Calculated properties

DFT-PBEsol predicts that HfTi4VN6 (P3m1) (remark: without LO-TO splitting) has a maximum zone-center phonon frequency (no LO-TO splitting) of 600 1/cm.
DFT-r2SCAN gives SiTe2 (I-42d) (+0.8% uniaxial strain parallel to [001]) a unit-cell edge length a of 6.449 Å, a lattice parameter c of 9.981 Å, a mass per unit volume of 4.533 g cm⁻³, an avg. NN distance rNN of 2.529 Å, a shortest Si nearest-neighbour distance of 2.529 Å and a d_max from Si to its first coordination shell of 2.529 Å. When unstrained SiTe2 (phase not stated) is measured, the density is 4.39 g/cm³.